Benchmark for ZrOsP (P-62m)

Lattice constant a. Calculations give 6.431 Å with r2SCAN. In the lab it is 6.46 Å (ordered Fe2P type).